When an initially uncovered monoclinic-phase WO3 (001) facet following adsorption of 3.7 HCl per square nanometre (surface area of 1.08 nm² per cell) is calculated with r2SCAN+rVV10 (remark: from a provisional projection), the Cl-W ICOHP (avg.), added Cl attached to 1 W is -3.37 eV and the ⟨ICOBI⟩(Cl–W), added Cl, CN_W = 1 is 0.53.